| formula | symmetry | case | method | average displacement of first-nearest-neighbor atoms away from the defect site [Å] | maximum displacement of a host atom from its unrelaxed position [Å] |
|---|---|---|---|---|---|
| CoPd3 | Pm-3m | neutral Co vacancy, 32-atom cell | GGA-PBE | 0.002 | 0.004 |